Simulation summary

We ran HSE on interstitial O atom in the vicinity of the a-SiO2/a-InGaZnO4 interface (1.2 Å into the amorphous InGaZnO4 from interface 1, bonded to 1 In + 1 O at charge +2, bonded to 2 Ga + 1 In at charge -2) (remark: one site in one model) and found that its spin-only total magnetic moment of the supercell, charge state -2 is 0.00 μ_B, its d_min of the O atom (bond to Ga, q = -2) is 1.781 Å and its IAO charge of the O atom, charge state -2 is -0.80 e.
When interstitial C near the interface of SiO2 on 4H-SiC(11-20) (0.7 Å into the amorphous SiO2 from interface 2, bonded to 1 C + 1 O at charge +2, bonded to 1 C + 1 O + 1 Si at charge -2) is calculated with HSE (remark: one site in one model), the spin-only total magnetic moment of the supercell, charge state +1 is 1 μ_B, the d_min of the C atom (bond to O, q = +1) is 1.181 Å, the IAO charge of the C atom, charge state +1 is 0.24 e and the Hirshfeld spin moment of the O atom carrying the most spin, charge state +1 is 0.35 μ_B.
We ran HSE on a Si dangling bond (backed by two Si and one Ge) with N in place of the Si near the interface of HfO2/SiO2 on Si0.5Ge0.5(001) strained to Si (0.6 Å into the Si0.5Ge0.5 from interface 1, the upper (001) face of Si0.5Ge0.5 against SiO2) (remark: one site in one model) and found that its spin-only total magnetic moment of the supercell, charge state -1 is 1 μ_B, its d_min of the N atom (bond to Si, q = -1) is 1.715 Å, its IAO charge of the N atom, charge state -1 is -1.03 e and its Hirshfeld spin moment of the Ge atom carrying the most spin, charge state -1 is 0.33 μ_B.
We ran HSE on Mg on Hf's site near the interface of monoclinic HfO2(001) on amorphous SiO2 (1.2 Å into the monoclinic HfO2 from interface 2, at a site bonded to 7 O) (remark: one site in one model) and found that its spin-only total magnetic moment of the supercell, charge state -2 is 0.00 μ_B, its d_min of the Mg atom (bond to O, q = -2) is 1.958 Å and its IAO charge of the Mg atom, charge state -2 is 1.66 e.
We ran HSE on interstitial Si near the interface of SiO2 on Si(001) (model 3) (2.3 Å into the amorphous SiO2 from interface 1, bonded to 2 O + 2 Si at charge +2, bonded to 3 Si at charge -2) (remark: one site in one model; its depth differs with its charge) and found that its spin-only total magnetic moment of the supercell, charge state -1 is 1 μ_B, its nearest-neighbour distance of the Si atom (Si–Si), q = -1 is 2.294 Å, its IAO charge of the Si atom, charge state -1 is -0.24 e and its Hirshfeld spin moment of the Si atom carrying the most spin, charge state -1 is 0.42 μ_B.
We ran HSE on a •As≡Ga3 dangling bond with an added Cl, near the interface of HfO2 on GaAs(110) (1.1 Å into the GaAs from interface 2, the lower (110) face of GaAs against HfO2) (remark: one site in one model; the passivant doesn't stay bonded at the defect; the defect moves or rebonds away from this site; its depth differs with its charge) and found that its spin-only total magnetic moment of the supercell, charge state -1 is 1 μ_B, its d_min of the Cl atom (bond to Hf, q = -1) is 2.543 Å, its IAO charge of the Cl atom, charge state -1 is -0.32 e and its Hirshfeld spin moment of the As atom carrying the most spin, charge state -1 is 0.64 μ_B.
We ran HSE on P on Si's site with added H near the interface of HfO2/SiO2 on Si(001) (3.1 Å into the Si from interface 1, the upper (001) face of Si against SiO2) (remark: one site in one model; the passivant doesn't stay bonded at the defect) and found that its spin-only total magnetic moment of the supercell, charge state +2 is 0.00 μ_B.
When nitrogen on the oxygen site near the interface of a-Al2O3 on a-InGaZnO4 (2.6 Å into the amorphous Al2O3 from interface 2, at a site bonded to 2 Al) is calculated with HSE (remark: one site in one model; its depth differs with its charge), the spin-only total magnetic moment of the supercell, charge state +5 is 0.00 μ_B, the d_min of the N atom (bond to O, q = +5) is 1.224 Å and the IAO charge of the N atom, charge state +5 is 0.38 e.
When substitutional C on the Si site with added H near the Si4O5N2/Si(001) interface (3.5 Å into the Si from interface 1) is calculated with HSE (remark: one site in one model), the spin-only total magnetic moment of the supercell, charge state +1 is 0.00 μ_B.
We ran HSE on an N vacancy with added H near the interface of SiO2 on the polar faces of GaN (1.3 Å into the GaN from interface 1, the Ga face, (0001), of GaN against SiO2) (remark: one site in one model; its depth differs with its charge) and found that its spin-only total magnetic moment of the supercell, charge state 0 is 0.00 μ_B, its d_min of the H atom (bond to Ga, q = 0) is 1.528 Å and its IAO charge of the H atom, charge state 0 is -0.06 e.
We ran HSE on V_N + O near the Si3N4/Si(001) interface (2.1 Å into the amorphous Si3N4 from interface 1) (remark: one site in one model; the defect moves or rebonds away from this site) and found that its spin-only total magnetic moment of the supercell, charge state -1 is 0.00 μ_B, its d_min of the O atom (bond to Si, q = -1) is 1.632 Å and its IAO charge of the O atom, charge state -1 is -0.90 e.
We ran HSE on V_O–Cl complex near the a-Al2O3/a-SiO2 interface (0.6 Å into the amorphous Al2O3 from interface 1) (remark: one site in one model; its depth differs with its charge) and found that its spin-only total magnetic moment of the supercell, charge state 0 is 1 μ_B, its d_min of the Cl atom (bond to Si, q = 0) is 2.312 Å, its IAO charge of the Cl atom, charge state 0 is -0.26 e and its Hirshfeld spin moment of the Si atom carrying the most spin, charge state 0 is 0.30 μ_B.
When N-site Pb substitutional in a freestanding hexagonal BN sheet is calculated with HSE (remark: such sites, shapes and spins missed their lab check), the M_tot (spin only, q = 0) is 1 μ_B, the shortest Pb–B interatomic distance at charge 0 is 2.35 Å, the Bader (QTAIM) charge of the Pb atom, q = 0 is 0.16 e, the M_tot (spin only, q = -1) is 0.0 μ_B, the shortest Pb–B interatomic distance at charge -1 is 2.33 Å and the Bader (QTAIM) charge of the Pb atom, q = -1 is -0.07 e.
We ran r2SCAN+rVV10 on one N atom on free-standing monolayer h-BN with a divacancy (at the transition state for passing through) (remark: bonds of the sheet break open; the top is no saddle, but the path's highest minimum; changing places with one of the sheet's atoms may be far easier) and found that its net spin magnetisation is 1 μ_B, its largest absolute site moment pointing against the main moment, in its PAW sphere is 0.54 μ_B and its largest on-site moment in the PAW sphere, magnitude is 0.61 μ_B.
We ran RPBE-D3(0) on r2SCAN+rVV10 geometries on one H atom on free-standing monolayer h-BN with a six-atom hole (one ring) (where it lands) and found that its net spin magnetisation is 1 μ_B.
We ran HSE on an As dangling bond (backed by one Al, one Ga and one In) with added O near the interface of Al2O3 on As-terminated In0.5Ga0.5As(001) (0.8 Å into the In0.5Ga0.5As from interface 2, the lower As-terminated (001) face of In0.5Ga0.5As against Al2O3) (remark: one site in one model; the passivant also bonds to other atoms) and found that its spin-only total magnetic moment of the supercell, charge state 0 is 1 μ_B, its d_min of the O atom (bond to Al, q = 0) is 1.757 Å, its IAO charge of the O atom, charge state 0 is -0.80 e and its Hirshfeld spin moment of the As atom carrying the most spin, charge state 0 is 0.41 μ_B.